CoCN2 (cobalt cyanamide) (P63/mmc) / r2SCAN / B_0 124 GPa